Computed values

| Formula | Space group | Functional | Result |
|---|---|---|---|
| Sc₂Ti₄Ga₃N₃ | No. 15 | r²SCAN | cell volume per atom 14 Å^3/atom |
| CoPtSbO₆ | No. 163 | HSE | computed VBM–CBM gap 1.0 eV |
| ScCuGe | No. 186 | r²SCAN | formation energy from the elements -0.7 eV/atom |
| La2Mg4CoPt | Amm2 | r²SCAN | G 27.4 GPa; tensile modulus 70.3 GPa; Poisson ratio (ν) 0.28; density ρ 5.57 g/cm3; bulk modulus of elasticity 53.6 GPa; universal anisotropic index 1.2 |